First-principles data

Crystal, Symmetry, Case, Theory, Remark, ΔH_f [eV per atom]
TiHfSi (titanium hafnium silicide), #194, -, DFT-PBEsol, -, -0.6
In₃P₂Sb, #44, -, PBE+D3(BJ), -, -0.1
AgAuCu2Sn4, P3m1, -, SevenNet-l3i5 (machine-learned potential), -, -0.1
TaNb3N4, Pm, -, AM05, doubtful: it includes the strain energy of another functional's geometry, -0.8
Zn2InAl3O8, Cm, -, PBEsol+D3(BJ), -, -2.4
Sc₆InN₇ (scandium indium nitride), #166, -, SevenNet-0 (machine-learned potential), -, -1.6
PtCoGe (platinum cobalt germanide), #216, -, r2SCAN+rVV10, doubtful: it includes the strain energy of another functional's geometry, -0.1
ZrTiVN3, P-3m1, P-3m1 order with 0% unlike pairs, optB88-vdW, doubtful: it includes the strain energy of another functional's geometry, -1.6
Na₂MgGeO₄, #25, -, revPBE, -, -1.6
GeZn₂PSb, #99, -, PET-OMat-S (machine-learned potential), -, 0.2
WMo₂N₃ (tungsten molybdenum nitride), #194, -, SevenNet-0 (machine-learned potential), -, -0.4
Ca3LaFe8, P-4m2, -, DFT-PBE, -, 0.4